First-principles data

non-crystalline InGaZnO4, O atom (bonded to 1 In, 1 Ga and 1 Zn; 2.84 Å from the defect) at an O vacancy (charge 0; the missing O was bonded to 1 In, 2 Ga and 1 Zn; nearest metals Ga at 1.5 Å, Ga at 1.7 Å, Zn at 2.2 Å, In at 2.4 Å and Ga at 3.5 Å) / HSE06 on r2SCAN geometries (remark: such values missed their lab check; a learned potential made the glass) / ¹⁷O C_Q: 5.63 MHz